Q: What does rVV10 give for a sheet of ZrSn2S4Se2 [C2/m] (2 layers)?
A: The mean electron mass is 0.77 m_e.

Task: estimate the HSEsol result for NbTlOBr4 [C2].
Answer: mean electron mass 0.84 m_e

Q: What does HSE06+D3 give for YHBrI [P-3m1] (remark: doubtful: differences from other cells or methods may come from unequal k-meshes, smearings or other settings)?
A: The mean electron mass is 0.84 m_e.

Task: estimate the TASK result for a two-dimensional structure of SbSeCl [R-3m] (2 layers).
Answer: mean electron mass 0.22 m_e